DFT results

With r2SCAN, we obtain for a neutral vacancy on the O sublattice (site 1 of 2) in Li<sub>2</sub>TiO<sub>3</sub> [C2/c, no. 15] (36-atom supercell) an average displacement of first-nearest-neighbor atoms away from the defect site of 0.134 Å and a maximum atomic displacement in the host lattice of 0.201 Å. With r2SCAN, we obtain for a neutral In-on-Al antisite (site 1 of 2) in InAlSb2 [R3m] (32-atom cell) an average displacement of first-nearest-neighbor atoms away from the defect site of 0.107 Å and a maximum atomic displacement in the host lattice of 0.122 Å. With r2SCAN, we obtain for a neutral vacancy on the Ca sublattice (17-fold site) in Ca<sub>3</sub>Mg<sub>3</sub>In<sub>8</sub> [C2/m, no. 12] (28-atom supercell) an average displacement of first-nearest-neighbor atoms away from the defect site of -0.022 Å and a maximum atomic displacement in the host lattice of 0.111 Å. Calculations on neutral antisite Ge on the Te sublattice (site 2 of 2) in Sc<sub>8</sub>Ge<sub>3</sub>BiTe<sub>4</sub> [R-3m, no. 166] (32-atom supercell) with r2SCAN yield an average displacement of first-nearest-neighbor atoms away from the defect site of -0.192 Å and a maximum atomic displacement in the host lattice of 0.204 Å. Calculations on a neutral vacancy on the Pt sublattice (next to 3 Ge, 4 Pt and 2 Si) in ordered Pt<sub>3</sub>Ge<sub>1.5</sub>Si<sub>0.5</sub> [C2/m, no. 12] (30-atom supercell) with r2SCAN yield an average displacement of first-nearest-neighbor atoms away from the defect site of -0.093 Å and a maximum atomic displacement in the host lattice of 0.226 Å. Calculations on a neutral vacancy on the Bi sublattice in a sheet of CaBi<sub>2</sub>S<sub>4</sub> (28-atom supercell) with HSE06 (remark: doubtful: a reported test of magnetic order or of stability may not show what is said of it) yield an average displacement of first-nearest-neighbor atoms away from the defect site of 0.414 Å and a maximum atomic displacement in the host lattice of 2.061 Å. Calculations on a neutral vacancy on the O sublattice (site 2 of 4) in RbEuS<sub>2</sub>O<sub>8</sub> [C2/c, no. 15] (48-atom supercell) with PBEsol yield an average displacement of first-nearest-neighbor atoms away from the defect site of 0.125 Å and a maximum atomic displacement in the host lattice of 0.263 Å. With r2SCAN, we obtain for a neutral vacancy on the Mo sublattice in TiNbMo<sub>2</sub> [Fm-3m, no. 225] (32-atom supercell) an average displacement of first-nearest-neighbor atoms away from the defect site of -0.042 Å and a maximum atomic displacement in the host lattice of 0.049 Å. With r2SCAN, we obtain for a neutral vacancy on the Ta sublattice in M'-LuTaO<sub>4</sub> [P2/c, no. 13] (24-atom supercell) an average displacement of first-nearest-neighbor atoms away from the defect site of 0.157 Å and a maximum atomic displacement in the host lattice of 0.225 Å. With r2SCAN, we obtain for a neutral vacancy on the Hf sublattice in Y<sub>2</sub>HfRh<sub>2</sub> [P4/mbm, no. 127] (30-atom supercell) an average displacement of first-nearest-neighbor atoms away from the defect site of 0.214 Å and a maximum atomic displacement in the host lattice of 0.214 Å. With r2SCAN, we obtain for neutral antisite Au on the Ca sublattice in ordered Ba<sub>0.5</sub>Ca<sub>0.5</sub>Au [Fm-3m, no. 225] (32-atom supercell) an average displacement of first-nearest-neighbor atoms away from the defect site of 0.234 Å and a maximum atomic displacement in the host lattice of 0.242 Å. Calculations on neutral antisite Cu on the Al sublattice in Pt<sub>3</sub>AgCu<sub>2</sub>Al<sub>2</sub> [Pmmm, no. 47] (32-atom supercell) with r2SCAN yield an average displacement of first-nearest-neighbor atoms away from the defect site of -0.002 Å and a maximum atomic displacement in the host lattice of 0.080 Å.